First-principles data

hexagonal gallium nitride, gallium-site platinum, charge -1, spin 1, about C3v symmetry, nucleus: Ga with 4 N at 1.90 to 1.96 Å, 3.42 Å from the atom with the most spin, mean of 3 alike by DD-PBE0 on HSE06 geometries (remark: the isotropic part lacks core polarization) => ⁶⁹Ga isotropic hyperfine coupling -15.3 MHz, dipolar hyperfine coupling T(⁶⁹Ga) (A∥ = A_iso + 2T) 0.58 MHz